| formula | space group | case | theory | remark | result | experiment |
|---|---|---|---|---|---|---|
| xenotime-type scandium(III) phosphate | - | - | PBEsol | - | static relative permittivity 11 | - |
| tetragonal ordered Sr2Mo0.5W0.5CrO6 | I4/mmm, no. 139 | - | LDA | not the ground state | formation energy from the elements -2.9 eV per atom | - |
| trigonal tellurium | P3_121, no. 152 | neutral monovacancy (VTe), 27-atom cell, from the pure elements | PBEsol | doubtful | formation energy 0.7 eV | Te (P3121): vacancy formation energy 0.8 eV (single crystal, approximate, from quenched-in acceptor concentration attributed to vacancies, quenching) |
| tetragonal InAl2As3 | I-4m2, no. 119 | (100) surface plane, 4.1 Å film | LDA | - | surface energy γ 0.7 J m-2 | - |